compound & space group & system & theory & remark & ΔE relative to the Pm configuration [meV/atom] \\
\hline
Cs4Pd2Te3Se & Cmc21 & Cm order with 50% unlike pairs & optPBE-vdW & doubtful: it includes the strain energy of another functional's geometry & 2.327 \\